Simulation summary

Task: estimate the HSE06 result for V substituting for Ti (site 3 of 3) in Ti3SiO8 (Pm) (1 in 6).
Answer: computed widest band gap in the vicinity of the Fermi level 2.969 eV, computed energy of the lowest unoccupied state relative to the highest occupied state 2.969 eV, M<sub>tot</sub> per cell 1 μB and largest atomic spin magnetic moment 0.784 μB

Task: estimate the HSE06 result for a substitutional As impurity at the S site (site 2 of 2) in rubidium silver sulfide RbAg<sub>3</sub>S<sub>2</sub> (C2/m, #12) (sublattice concentration 1/12).
Answer: computed widest band gap in the vicinity of the Fermi level 0.755 eV and computed energy of the lowest unoccupied state relative to the highest occupied state 0.000 eV

Q: What does HSE06 give for a neutral Se-site vacancy in KCrSeTe (R3m, #160) (28-site supercell) (remark: doubtful)?
A: The computed widest band gap in the vicinity of the Fermi level is 0.558 eV.

Task: estimate the vdW-DF2 result for WMo<sub>3</sub>Se<sub>6</sub>Te<sub>2</sub> (P-6m2, #187).
Answer: computed widest band gap in the vicinity of the Fermi level 0.421 eV and computed energy of the lowest unoccupied state relative to the highest occupied state 0.421 eV

Q: What does GW (G0W0@r2SCAN) give for tilasite (CaMgAsO<sub>4</sub>F)?
A: The computed widest band gap in the vicinity of the Fermi level is 7.454 eV and the computed energy of the lowest unoccupied state relative to the highest occupied state is 7.454 eV.

Q: What does DSH give for θ-aluminum(III) oxide (C2/m, #12)?
A: The computed widest band gap in the vicinity of the Fermi level is 8.591 eV and the computed energy of the lowest unoccupied state relative to the highest occupied state is 8.591 eV.
As measured, it has a band gap of 7.4 eV (θ).

Q: What does HSE06 give for a neutral H interstitial in MgCdSSe (P3m1) (48-atom cell)?
A: The computed widest band gap in the vicinity of the Fermi level is 1.814 eV and the computed energy of the lowest unoccupied state relative to the highest occupied state is 0.000 eV.

Task: estimate the HSE06 result for AgNO<sub>3</sub> (lunar caustic) (P2<sub>1</sub>2<sub>1</sub>2, #18).
Answer: computed widest band gap in the vicinity of the Fermi level 3.838 eV and computed energy of the lowest unoccupied state relative to the highest occupied state 3.838 eV